Computed values

electron-impact cracking of Ir(O)H<sub>2</sub> gas to IrH<sub>2</sub>⁺ + O + 2e⁻ / r2SCAN-D4//ωB97X-D3(BJ) (remark: not checked against measurements) / thermochemical threshold at 0 K: 13.76 eV
Ru(C6H6)(chd) adsorbed on Al-terminated RuAl(100), chd: 1,3-cyclohexadiene / rev-vdW-DF2 / ΔE<sub>ZPE</sub> upon adsorption: 0 eV / adsorbate net charge from Bader charge analysis: -0.13 e / adsorption-induced work function change at a coverage of one adsorbate per 1.61 nm²: -0.35 eV / highest unscaled harmonic adsorbate frequency ω<sub>max</sub>: 3112 1/cm
reaction Ru(C6H6)(tmm)* → Ru(CH2C(CH)CH2)(C6H6)* + H* on Ru(0001), tmm: trimethylenemethane / RPBE//rev-vdW-DF2 (remark: the reactant is unbound in this method, so this means little) / forward activation barrier from the adsorbed reactant: 0.40 eV
gaseous AlO(OH), name: hydroxooxoaluminium / B2GP-PLYP-D3(BJ)//ωB97X-D3(BJ) (remark: not checked against measurements) / ionization energy without geometry relaxation: 10.04 eV / adiabatic ionization energy: 9.75 eV / vertical electron affinity EA_v: 0.72 eV / electron affinity (adiabatic): 1.18 eV / vertical detachment energy (VDE) of the anion: 2.00 eV
(0001) face of bare cobalt, ordered monolayer of the sulfonic acid C4H10O3S (R-SO3H → RSO3* + ½ H2, R = butyl), coverage 3.81 molecules nm⁻², 1 per surface cell / BEEF-vdW on rev-vdW-DF2 geometries (remark: this kind of calculation missed its lab check; such changes were mostly too negative) / work function change upon coating: -0.36 eV
the gas-phase dissociative ionization e⁻ + BF3(thf) → BF3⁺ + THF + 2 e⁻, thf: tetrahydrofuran / B2GP-PLYP-D3(BJ)//ωB97X-D3(BJ) (remark: not checked against measurements) / thermochemical threshold at 0 K: 16.16 eV
CCHCHCCHO + O → CCHCHCCO + OH reaction with all species adsorbed on Rh(211) / harmonic transition-state theory on r2SCAN+rVV10//rev-vdW-DF2 (remark: the same calculation in rev-vdW-DF2 missed its lab check on barriers; the slab's lower magnetic state isn't used) / log10 of the forward rate constant in s⁻¹ at 200 °C, per site at unit coverages: -1.8 / log10 of the forward rate constant in s⁻¹ at 300 °C, per site at unit coverages: 0.9 / log10 of the forward rate constant in s⁻¹ at 400 °C, per site at unit coverages: 2.7 / log10(k<sub>rev</sub>/s⁻¹) at 300 °C, per site at unit coverages: -1.8
wurtzite Al0.67Sc0.33N with Ga on 8.33% of the cation sites, (0001) film at +3% biaxial strain, one quasi-random Al28Sc16Ga4N48 cell, single domain / DFT (r2SCAN) (remark: not checked against measurements) / elastic constant C<sub>11</sub>: 282 GPa / elastic constant C<sub>12</sub>: 128 GPa / elastic constant C<sub>13</sub>: 125 GPa / elastic constant C<sub>33</sub>: 150 GPa / elastic constant C<sub>44</sub>: 120 GPa
a free-standing (100) film of 6 cation layers cut from antipolar orthorhombic (Pbca) ZrO2, indexed on a 10.1 × 5.3 × 5.1 Å cell, with 1 HF taken up on each face per 27 Å² cell / LDA on r2SCAN+rVV10 geometries (remark: not checked against measurements) / surface energy (mean of both faces, relative to the crystal and free HF at 0 K): 0.46 J/m2 / excess energy over the bulk monoclinic (P21/c) polymorph and free HF molecules at 0 K: 154.7 meV per cation / bulk energy difference ΔE, parent phase minus monoclinic (P21/c) phase: 26.4 meV per cation / ΔE per adsorbed HF with respect to the clean film (negative when adsorption is favored): -2.486 eV
a shorted capacitor of polar (Pca21) HfO2 (001) between RhAl(110) electrodes, 8 cation planes thick, CsCl-type RhAl strained to fit the film, abrupt single-domain model, polarization counted from cubic fluorite / PBEsol on r2SCAN+rVV10 geometries (remark: the same calculation in r2SCAN+rVV10 missed its lab check; includes any change in the interface's bonding) / electron barrier change ΔΦ<sub>n</sub> upon polarization switching (away from the electrode minus toward it): -0.34 eV
zinc-blende BP in No. 216, indium substitutional on boron, charge state 0, defect concentration 1×10²⁰ cm⁻³, T = 300 K, within the RTA / HSE06 (partly with r2SCAN force constants) + T-matrix and Boltzmann transport (remark: the same calculation in r2SCAN missed its lab check; from a small supercell, whose images affect the defect strongly) / frequency below which phonons carry 50% of the heat: 5.8 THz / phonon mean free path ℓ at which the normalised accumulated κ is 50%: 100 nm
non-crystalline Si<sub>4</sub>O<sub>5</sub>N<sub>2</sub>, one NH3 molecule, most favorable site in one cell, center to nearest glass atom 2.17 Å before insertion, shortest contact after insertion 1.98 Å for N–Si / r2SCAN+rVV10 (remark: not checked against measurements; a learned potential made the glass) / ΔE<sub>sol</sub> (free gas → dissolved state, negative if exothermic): -1.09 eV / zero-point vibrational energy (ZPVE) correction to the solution energy: 0.18 eV
(2×2)-O_fcc/Ir(111) at θ_O = 0.25, Si atom (in HISi; bonded to H and I, and to O and Ir of the surface) of reacted SiH2I2 (split into HISi (on Ir and O), OH (with O from the slab, with no bond to the surface) and I (on Ir)), areal coverage of 0.98 per square nanometer / r2SCAN on r2SCAN+rVV10 geometries (remark: other products may be lower) / ground-state q<sub>Bader</sub>(Si): 2.36 e / atoms-in-molecules (AIM) charge on Si with the core vacancy present and its charge counted: 1.43 e / Bader electron gain ΔN of the adsorbate in response to core ionization (overestimates the transferred charge): 1.43
sphalerite-type Zn<sub>0.67</sub>Mg<sub>0.33</sub>O with Y occupying 4.17% of the cation sublattice and compensating vacancies occupying 2.08% of it, 0 GPa, Zn<sub>29</sub>Mg<sub>16</sub>Y<sub>2</sub>O<sub>48</sub> quasirandom supercell, single configuration / DFT (LDA) (remark: the same calculation in HSE06 missed its lab check) / computed E<sub>g</sub> (counting any defect levels): 1.40 eV
Ti_Mo–H_ad complex in free-standing monolayer 2H-MoS<sub>2</sub> / hybrid DFT (HSE06) (remark: the same atoms are lower as another defect; not checked against measurements) / formation energy when neutral (from hcp Ti, H2 gas and bcc Mo): 0.02 eV
gas-phase O⁺ formation via e⁻ + BO → B + O⁺ + 2e⁻ / ωB97M-V//ωB97X-D3(BJ) (remark: not checked against measurements) / thermochemical threshold at 0 K: 22.05 eV
N on O's site in amorphous In-Ga-Zn oxide (In:Ga:Zn = 4:1:1), charge -1, as a nitride ion, with N bonded to In at 2.14 Å, In at 2.17 Å, In at 2.20 Å, In at 2.20 Å / DFT (r2SCAN) (remark: a learned potential made the glass) / highest harmonic wavenumber of the defect with the host atoms frozen: 592 1/cm / net atomic charge of that N from Bader analysis: -1.54 e
gas-phase ligand exchange between TaI5 and AlCl3 to form TaClI4 and AlCl2I / collision-limit rate theory on PW6B95-D3(BJ)//ωB97X-D3(BJ) (remark: not checked against measurements; no saddle was found, and the real rate may be far lower) / upper-bound log₁₀[k<sub>∞</sub>(100 °C)/(cm³ molec⁻¹ s⁻¹)]: -9.7 / upper-bound log₁₀[k<sub>∞</sub>(200 °C)/(cm³ molec⁻¹ s⁻¹)]: -9.7 / upper-bound log₁₀[k<sub>∞</sub>(300 °C)/(cm³ molec⁻¹ s⁻¹)]: -9.6 / upper-bound log₁₀[k<sub>∞</sub>(400 °C)/(cm³ molec⁻¹ s⁻¹)]: -9.6
gaseous TeH(CF3), name: hydrido(trifluoromethyl)tellurium / ωB97M-V without VV10//ωB97X-D3(BJ) (remark: not checked against measurements) / mean static electronic polarisability: 8.40 Å³
wurtzite Al<sub>0.67</sub>Sc<sub>0.33</sub>N with Si on 2.08% of the cation sites and C on 2.08% of the anion sites, 0 GPa, Al<sub>31</sub>Sc<sub>16</sub>SiCN<sub>47</sub> quasirandom supercell, single configuration / r2SCAN+rVV10 / (Z*<sub>11</sub> + Z*<sub>22</sub>)/2 of Al, mean, with axis 3 along c: 2.64 e / mean Z*<sub>zz</sub> of Al (z ∥ c): 2.78 e / (Z*<sub>11</sub> + Z*<sub>22</sub>)/2 of Sc, mean, with axis 3 along c: 2.99 e / mean Z*<sub>zz</sub> of Sc (z ∥ c): 3.26 e / (Z*<sub>11</sub> + Z*<sub>22</sub>)/2 of Si, mean, with axis 3 along c: 3.25 e / mean Z*<sub>zz</sub> of Si (z ∥ c): 2.84 e
low-density non-crystalline InGaZnO<sub>4</sub> (mass density 5.24 g/cm³), Zn atom (bonded to 3 O; to 4 O without the defect; 2.39 Å from the defect) at an O vacancy holding one H (charge -1; as H on metal; the missing O was bonded to 2 Ga and 1 Zn; nearest metals Ga at 1.8 Å, Ga at 1.9 Å, Zn at 2.4 Å, Zn at 3.1 Å and Zn at 3.3 Å) / DFT (r2SCAN) (remark: not checked against measurements; a learned potential made the glass; metals trap two of the electrons, and in HSE06 such forms are almost never as stable as charge +1; without the cell's charged background, about 0.2 eV higher per unit of positive charge; with the core hole its sign may differ) / initial-state Zn 1s core-level shift (CLS) from the mean Zn binding energy in the defect-free film: 0.76 eV / Zn 1s binding energy shift in the initial-state approximation, relative to the same atom without the defect: 1.03 eV
an isolated pair of neutral Li and Pb atoms, lowest electronic state found, head-on collision, by centre-of-mass energy / scalar-relativistic ωB97M-V (remark: not checked against measurements) / closest-approach distance at 300 eV: 0.567 Å / closest-approach distance at 1000 eV: 0.3669 Å / closest-approach distance at 3000 eV: 0.2284 Å
Si(100)-(2×1):H with one H per dimer atom, inhibitor layer of acetylacetone (enol) (bound by Hacac + H* → C5H7O2* + H2), surface cell area 1.18 nm² / optB88-vdW//r2SCAN+rVV10 (remark: r2SCAN+rVV10 missed its lab check on layers' densities and losses; this layer may not form) / reaction energy per additional molecule on increasing the coverage from 0 to 0.8 nm⁻²: -0.58 eV / reaction energy per additional molecule on increasing the coverage from 0.8 to 1.7 nm⁻²: -0.61 eV / reaction energy per additional molecule on increasing the coverage from 1.7 to 2.5 nm⁻²: -0.57 eV / reaction energy per additional molecule on increasing the coverage from 2.5 to 3.4 nm⁻²: -0.44 eV / reaction energy per additional molecule on increasing the coverage from 3.4 to 4.2 nm⁻²: 0.45 eV
adsorbed cyclic CCH<sub>2</sub>CH<sub>2</sub>CHCHCHCH<sub>2</sub>CH on the IrAl(110) surface exposing both Al and Ir / rev-vdW-DF2 (remark: this method missed its lab check) / energy of formation from CH<sub>4</sub>(g) and H<sub>2</sub>(g): 7.30 eV